| Crystal | System | Theory | Remark | Mean length of the stretching bonds [Å] |
|---|---|---|---|---|
| otherwise bare Si(001)-2×1 | band of the Ge-H stretch of GeH bonded to three Si (one mode per cell) at the reacting site before the step H* + H* → H2(g) (at the two atoms of one dimer (Si-H and Ge-H)), computational cell 2.4 nm² in area | rev-vdW-DF2 | - | 1.554 |
| amorphous SiO$_2$ surface model (OH coverage = 4.1 nm⁻²) | band of the O-H stretch of hydrogen-bonded OH bonded to Si (the lower in wavenumber of 2 such; one mode per cell) at the reacting site before the step O-H* + Hf(NEtMe)4 → O-Hf(NEtMe)3* + HNEtMe, computational cell 1.5 nm² in area | GGA-PBEsol | one small patch, and a learned potential made the glass | 1.000 |